At the hybrid DFT (HSE06) level, a neutral Ag-site vacancy (VAg) (site 1 of 2) in triclinic AgH2SO5 [No. 2] (cell size N_atoms = 36) (remark: doubtful: the cells may be in different spin or electronic states, so their differences needn't come from the stated change) shows a calculated width of the largest electronic gap close to EF of 4.017 eV. At the DFT (PBEsol) level, a (110)-oriented slab of Ir8V (parent-cubic {100} orientation, thickness of about 11 Å, with replacement of the outermost iridium by copper) (remark: doubtful) shows an average DOS within approximately ±0.2 eV of the Fermi level of 0.848 states/eV per atom.